{"formula": "amorphous multicomponent oxide with In, Ga and Zn cations in a mole ratio of 3:1:2", "case": "O atom (bonded to 1 In, 1 Ga and 1 Zn; 3.05 Å from the defect) at an O vacancy (charge 0; the missing O was bonded to 1 In and 3 Zn; nearest metals In at 1.7 Å, Zn at 2.0 Å, Zn at 2.3 Å, Zn at 2.5 Å and Zn at 3.4 Å)", "xc": "HSE06 on r2SCAN geometries", "remark": "such values missed their lab check; a learned potential made the glass; it may ionize in a larger cell", "¹⁷O quadrupole coupling constant (C_Q) [MHz]": 5.43}